Simulation summary

the decomposition of surface-bound Si$_2$H$_6$ to surface-bound SiH$_3$SiH$_2$ and H on Mo(110) with 10.7 coadsorbed O atoms per nm² (1.12 nm² cell) was studied in r²SCAN+rVV10//rev-vdW-DF2 (remark: the same calculation in rev-vdW-DF2 missed its lab check on clean surfaces' barriers; the layer rearranges into a lower form than its reference; the layer rearranges into a higher form than its reference, and a lower one may exist; an adsorbed state may be short-lived; the layer has a lower arrangement that the search missed; the barrier may be too low, as DFT didn't follow the whole path), where its reverse activation energy relative to the separately adsorbed products equals 1.83 eV.